r²SCAN run on BiIn2LaS4 (space group P2/m, No. 10) finished: ρ = 5.265 g/cm³, average nearest-neighbour interatomic distance = 2.949 Å, unit-cell edge length a = 7.227 Å, b = 4.182 Å, c = 7.755 Å, β angle of the conventional unit cell = 108.3 degrees
AK13 run on AsAuRb2 (space group Cmcm, No. 63), with the lattice vectors of Cs2AuAs finished: orientationally averaged electronic relative permittivity εr,∞ = 4.680, orientationally averaged refractive index in the long-wavelength limit = 2.163
PBEsol run on Ag4CsKRb2S4 (space group C2/m, No. 12), +2% (100) biaxial strain (remark: without LO-TO splitting) finished: ω_max(Γ) = 255 cm-1
r²SCAN run on Ir10CoNi (space group I4/mmm) finished: mean atomic volume = 14 Å³ per atom
HSE06+D3(BJ) run on 1T-HfS2, -3% uniaxial deformation along [11-20] finished: calculated smallest valence-to-conduction band gap at the same k-point = 2.639 eV
LDA run on BrI2Sc (space group C2/m, No. 12), at 1.5 gigapascals (remark: without LO-TO splitting) finished: ω_max(Γ) = 282 cm-1
BEEF-vdW run on As2STe2 (space group R-3m, No. 166) finished: mean atomic volume = 27 Å³ per atom
HSE06 run on VTa4HfC6 (space group P-3m1) finished: D(E) averaged from about 0.4 eV below to about 0.4 eV above EF = 0.284 states/eV per atom
TPSS run on NbPd5Zn (space group P4/mmm, No. 123) finished: D(E) averaged from about 0.2 eV below to about 0.2 eV above EF = 0.200 states/eV per atom
PBEsol+D4 run on Ga3Hg3I3SeTe2 (space group P31m, No. 157) finished: mean atomic volume = 30 Å³ per atom
LDA run on AlRu (space group Amm2, No. 38) finished: D(E) averaged from about 0.2 eV below to about 0.2 eV above EF = 0.725 states/eV per atom
PBEsol run on AgCd2GaS4 (space group I-42m, No. 121) (remark: doubtful) finished: orientationally averaged electronic relative permittivity εr,∞ = 6.942, orientationally averaged refractive index in the long-wavelength limit = 2.635
PBEsol run on cassiterite (O2Sn) finished: bulk modulus = 191 GPa [experimental value: bulk modulus = 203 GPa (polycrystal, 293 K, adiabatic)]
PBEsol run on Co2MoNb2Ta (space group Fmm2, No. 42) finished: bulk modulus = 238 GPa
r²SCAN run on Mg6OS3Se2 (space group P1, No. 1) finished: formation enthalpy = -1.7 eV/atom
mBEEF run on zinc-blende OZn, -0.8% uniaxial deformation along [110] finished: strain energy Es = -0.662 meV/atom, uniaxial stress (tension positive) = 0.049 GPa
optPBE-vdW run on AuCrTe4 (space group P2/m, No. 10) (remark: not the ground state) finished: formation enthalpy = -0.1 eV/atom
HSE06 run on Cl6KLiPd (space group P312, No. 149), biaxially strained by -2.4% in the (11-20) plane, cell otherwise fixed finished: calculated smallest valence-to-conduction band gap at the same k-point = 2.734 eV
LDA run on S6SnTaZr (space group P3m1, No. 156), at 3 gigapascals finished: D(E) averaged from about 0.2 eV below to about 0.2 eV above EF = 0.269 states/eV per atom
PBEsol run on O6SrTeZn2 (space group R-3, No. 148) finished: softest optical mode frequency at q = 0 (negative if unstable) = 101.8 cm-1, orientationally averaged electronic relative permittivity εr,∞ = 3.613, orientationally averaged refractive index in the long-wavelength limit = 1.901, optical birefringence (extraordinary minus ordinary) = -0.202
PBEsol run on MgHfNi4 (space group F-43m) finished: formation enthalpy = -0.4 eV/atom
r²SCAN run on WNbRuCu (space group P2/m) finished: D(E) averaged from about 0.2 eV below to about 0.2 eV above EF = 0.637 states/eV per atom, ⟨vF⟩ = 4.860 10⁵ m/s, free-carrier plasma energy averaged over all directions = 5.859 eV, directionally averaged resistivity–mean free path product = 8.584 10⁻¹⁶ Ω m²
HSE06 run on B2NP (space group P-4m2, No. 115), -2% (001) biaxial strain finished: calculated bandgap energy = 1.5 eV
HSE06 run on GeSi5 (space group C2/m, No. 12), with the lattice vectors of SnSi5 finished: calculated smallest valence-to-conduction band gap at the same k-point = 1.270 eV
r²SCAN run on CTiV2 (space group Cmcm, No. 63) (remark: without LO-TO splitting) finished: ω_max(Γ) = 541 cm-1
HSE06 run on I2Li4O (space group I4/mmm, No. 139) finished: calculated smallest valence-to-conduction band gap at the same k-point = 5.518 eV
HSE12 run on AuLi (space group Pmma, No. 51) finished: mean atomic volume = 15 Å³ per atom
HSE06 run on W4Si3Ge5 (space group Imm2) finished: mean atomic volume = 14 Å³ per atom
r²SCAN+D3(BJ) run on HfS2SnTe2 (space group P3m1, No. 156), +2% uniaxial deformation along [11-20] finished: D(E) averaged from about 0.2 eV below to about 0.2 eV above EF = 0.170 states/eV per atom, strain energy Es = 2.688 meV/atom, uniaxial stress (tension positive) = 1.527 GPa
r²SCAN run on CdMg4S4Se (space group I-4m2, No. 119), -4.5% (110) biaxial strain (remark: without LO-TO splitting) finished: ω_max(Γ) = 400 cm-1
HSE06 run on O4RuTa (space group Cmmm, No. 65) (remark: without LO-TO splitting) finished: ω_max(Γ) = 821 cm-1
HSE06 run on Mo3SSe3Te2 (space group P3m1) finished: calculated bandgap energy = 0.0 eV